Computed values

Calculations on the reaction Rh(acac)(cod)* → Rh(cyclo[CCH2CH2CHCHCH2CH2CH])(acac)* + H* on Rh(211) precovered with 4.5 Si per nm² (1.78 nm² cell, acac: acetylacetonate, cod: 1,5-cyclooctadiene) with harmonic transition-state theory on r2SCAN+rVV10//rev-vdW-DF2 (remark: the same calculation in rev-vdW-DF2 missed its lab check on clean surfaces' barriers; the slab's lower magnetic state isn't used; may be too fast, as any rise to the separated fragments isn't counted) yield a log10(k_f/s⁻¹) at 200 °C of 8.3, a log10(k_f/s⁻¹) at 300 °C of 9.2, a log10(k_f/s⁻¹) at 400 °C of 9.8 and a log10 of the reactive uptake coefficient per gas-surface collision at T = 300 °C of 0.0.
Calculations on the reaction Si2Cl6* → 2 SiCl3* on Si-terminated PtSi(011) (axes b < a < c) precovered with 3.8 CH2CHCH2 per nm² (1.58 nm² cell) with harmonic transition-state theory on optB88-vdW//rev-vdW-DF2 (remark: the same calculation in rev-vdW-DF2 missed its lab check on clean surfaces' barriers; the barrier may be too low, as DFT didn't follow the whole path; DFT didn't follow the whole path; may be too fast, as any rise to the separated fragments isn't counted) yield a log10(k_f/s⁻¹) at 200 °C of 0.9, a log10(k_f/s⁻¹) at 300 °C of 3.0, a log10(k_f/s⁻¹) at 400 °C of 4.4 and a log10 of the reactive uptake coefficient at 300 °C, excluding site blocking by the layer of -6.9.
Calculations on HCHO* dissociation to HCO* + H* on C6H6/Mo(110) with 1.7 C6H6 species/nm² (1.75 nm² cell) with harmonic transition-state theory on RPBE//rev-vdW-DF2 yield a log10(k_f/s⁻¹) at 200 °C of 10.0, a log10(k_f/s⁻¹) at 300 °C of 10.6, a log10(k_f/s⁻¹) at 400 °C of 11.0 and a 300 °C reverse rate constant per site at unit coverages, log10(k/s⁻¹) of 6.0.
Calculations on the reaction WF6* + Al* → WF5* + AlF* on W(110) with harmonic transition-state theory on optB88-vdW//rev-vdW-DF2 (remark: the same calculation in rev-vdW-DF2 missed its lab check on barriers; an adsorbed state has a lower form, perhaps behind a barrier; the saddle is only one stage's, and another may be higher; DFT didn't follow the whole path) yield a log10(k_f/s⁻¹) at 200 °C, per site at unit coverages of 10.1, a log10(k_f/s⁻¹) at 300 °C, per site at unit coverages of 10.5 and a log10(k_f/s⁻¹) at 400 °C, per site at unit coverages of 10.8.
Calculations on the reaction Al(N(CH3)2)(iPr-amd)* → Al(iPr-amd)* + N(CH3)2* on Al-terminated Ni2Al3(10-11) (iPr-amd: N,N'-diisopropylacetamidinate) with harmonic transition-state theory on r2SCAN+rVV10//rev-vdW-DF2 (remark: the same calculation in rev-vdW-DF2 missed its lab check on barriers) yield a log10(k_f/s⁻¹) at 200 °C of 3.6, a log10(k_f/s⁻¹) at 300 °C of 5.2, a log10(k_f/s⁻¹) at 400 °C of 6.3 and a 300 °C reverse rate constant per site at unit coverages, log10(k/s⁻¹) of 5.6.
With harmonic transition-state theory on r2SCAN+rVV10//rev-vdW-DF2, we obtain for acetylacetonate release SiI3OC(CH3)(CHC(CH3)(O))* → acac* + SiI3* on mixed Co/Si-terminated CoSi2(110) (acac: acetylacetonate) (remark: the same calculation in rev-vdW-DF2 missed its lab check on barriers; a lower, chelated state may have been missed; a lower path, on which other bonds change too, may exist) a log10(k_f/s⁻¹) at 200 °C of 4.6, a log10(k_f/s⁻¹) at 300 °C of 6.1 and a log10(k_f/s⁻¹) at 400 °C of 7.2.
With harmonic transition-state theory on rev-vdW-DF2, we obtain for the reaction AlH(CH3)2* → AlH(CH3)* + CH3* on Al-terminated RuAl(100) precovered with 3.1 (Cp) per nm² (1.61 nm² cell) (remark: this method missed its lab check on clean surfaces' barriers; an adsorbed state may be short-lived; no saddle, and the path may rise further) a log10(k_f/s⁻¹) at 200 °C of 5.1, a log10(k_f/s⁻¹) at 300 °C of 6.1 and a log10(k_f/s⁻¹) at 400 °C of 6.9.
With harmonic transition-state theory on rev-vdW-DF2, we obtain for the reaction SiBrN(CH3)2* → N(CH3)2* + SiBr* on Si-terminated Mo5Si3(110) (remark: this method missed its lab check on barriers) a log10(k_f/s⁻¹) at 200 °C of 2.4, a log10(k_f/s⁻¹) at 300 °C of 4.0, a log10(k_f/s⁻¹) at 400 °C of 5.1 and a 300 °C reverse rate constant per site at unit coverages, log10(k/s⁻¹) of 1.9.